PET-OMat-S (machine-learned potential) predicts that AgAl₄Ni₂Ru (space group No. 166) has a lowest zone-center optical phonon frequency (negative if imaginary) of 82.05 cm⁻¹.
PBE+D3(BJ) predicts that SeTe₃W₂ (space group No. 164) (P = 4 GPa) has a volume change of -6.130 %.